Simulation summary

| Crystal | System | Theory | Closest bromine–aluminum distance, charge state +2 [Å] | Displacement of Br from the lattice site in charge state +2 [Å] |
|---|---|---|---|---|
| Al2MgO4 spinel | Br on the O site | r²SCAN | 2.43 | 0.60 |